Calculated properties

Crystal; System; Method; Remark; Ga 2p3/2 XPS peak position on a binding-energy scale zeroed at the adsorbate-free surface's vacuum level and calibrated with one measured line [eV]
clean a-InGaZnO₄ slab; "surface Ga atom (bonded to 4 O, and to O of the adsorbate; 1.6 Å below the adsorbate-free surface's top heavy atom) beside reacted H2O (split into OH (on Ga and In) and H (on O)), at a coverage of 0.86/nm²"; HSE06 ΔSCF on r2SCAN+rVV10 geometries; "its lab check passed, but had no case like this; one small patch, and a learned potential made the glass; its calibration, in a metal, may not carry over; other products may be lower"; 1124.23